Calculated properties

[PET-MAD-S 1.6 (machine-learned potential)] Cs2 F4 I2 Zr1 [P4/mmm]: C11 = 54.45 GPa, C12 = 26.80 GPa, C13 = 8.82 GPa, C33 = 25.58 GPa, C44 = 11.21 GPa
[PBE+U] Au2 Eu2 Pb1 [P4/mbm]: volume = 28.3 Å3/atom
[PET-MAD-S 1.6 (machine-learned potential)] As1 Ga1 In1 Sb1 [Pmm2], +2.4% biaxial strain in the (100) plane: volume = 29.5 Å3/atom
[SevenNet-l3i5 (machine-learned potential)] Cs2Zn3N2Se [P6/mmm]: volume = 27.9 Å3/atom